First-principles data

We ran r2SCAN+rVV10 on BiTeBr (P3m1) and found that its nearest neighbours (Bi–Te) is 3.02 Å and its nearest neighbours (Bi–Br) is 3.10 Å.
We ran r2SCAN+U on BeNiPdO4 (Imma) and found that its nearest neighbours (Be–O) is 1.63 Å, its nearest neighbours (Pd–O) is 2.01 Å and its nearest neighbours (Ni–O) is 2.04 Å.